We ran DFT-LDA on SrLa2SnO6 (P2_1/c) and found that its effective mass of electrons is 0.50 mₑ. We ran r²SCAN+D4 on Zn3SeTe2 (Cc) and found that its effective mass of electrons is 0.12 mₑ. When GaAl4N5 (I4/m) is calculated with DFT-LDA, the effective mass of electrons is 0.45 mₑ. When Rb2PoCl6 (I4/m) is calculated with BEEF-vdW, the effective mass of electrons is 0.85 mₑ. We ran BEEF-vdW on Cs5H4Br (C2/m) (remark: doubtful) and found that its effective mass of electrons is 1.23 mₑ. When MgAg2I4 (I-42m) is calculated with PBEsol+D3(BJ), the effective mass of electrons is 0.22 mₑ. We ran r²SCAN on SbVO4 (I4_1/a) and found that its effective mass of electrons is 0.90 mₑ. When Sr4Te3S (Pm-3m) is calculated with GGA-PBEsol, the effective mass of electrons is 0.34 mₑ. When WMo2S6 (Cm) is calculated with r²SCAN+D3(BJ)+SOC (remark: doubtful), the effective mass of electrons is 0.59 mₑ. We ran GGA-PBEsol on KNaPdS2 (Cmc2_1) and found that its effective mass of electrons is 0.70 mₑ. When a sheet of In2Po5 (C2/m) (2 layers) is calculated with DFT-LDA, the effective mass of electrons is 0.15 mₑ. We ran r²SCAN+D3(BJ) on CsPbBr3 (Cmcm) and found that its effective mass of electrons is 0.64 mₑ. We ran r²SCAN+SOC on Cs5F4Cl (C2/m) and found that its effective mass of electrons is 0.43 mₑ. When Ca2ZnCdAs2 (P2/m) is calculated with r²SCAN, the effective mass of electrons is 0.32 mₑ. When SrCaO2 (I4_1/amd) is calculated with LMBJ, the effective mass of electrons is 0.67 mₑ. We ran DFT-LDA on Cs2NiCl5 (I4mm) and found that its effective mass of electrons is 2.32 mₑ.